First-principles data

B1 SrS, (1 0 0) surface, SrS termination above SrS by r²SCAN+rVV10 -> tensile surface stress averaged over directions 0.9 N/m
DyCuSb2 (P4/nmm), (1 0 1) surface, Sb termination above CuSb by DFT (r2SCAN) -> tensile surface stress averaged over directions 1.6 N/m
rock-salt SnP (Fm-3m), (1 1 0) surface, SnP termination above SnP by DFT (r2SCAN) -> tensile surface stress averaged over directions 0.8 N/m
α-BaZn2As2 (Pnma), (001) surface, ending in Ba over As by DFT (r2SCAN) -> tensile surface stress averaged over directions -0.1 N/m
YBiO4 (P2/c), (010) surface, ending in 2 O over Y by DFT (r2SCAN) -> tensile surface stress averaged over directions 1.6 N/m
La2C3 (I-43d), (100) surface, ending in half a plane of C over La2C by DFT (r2SCAN) -> tensile surface stress averaged over directions -0.1 N/m
CuZnGaSe3 (Cm), (0 1 0) surface, CuZnGaSe3 termination above CuZnGaSe3 by DFT (r2SCAN) -> tensile surface stress averaged over directions 0.5 N/m
Pt2Ge3 (Pnma), (001) surface, ending in Ge over Ge and Ge by DFT (r2SCAN) -> tensile surface stress averaged over directions -1.7 N/m
BeS (P42/mnm), (1 0 0) surface, Be termination above S by DFT (r2SCAN) -> tensile surface stress averaged over directions 0.5 N/m
Ba3AgBiO6 (R-3c), (11-20) surface, ending in Ba2O2 over Ba by DFT (r2SCAN) -> tensile surface stress averaged over directions 0.6 N/m
Tl2Hg3S4 (C2/c), (2 0 -1) surface, S termination above Hg and Tl by r²SCAN+rVV10 -> tensile surface stress averaged over directions 0.4 N/m
K2PdAs2 (Cmcm), (0 1 0) surface, K termination above 2 As by r²SCAN+rVV10 -> tensile surface stress averaged over directions 0.3 N/m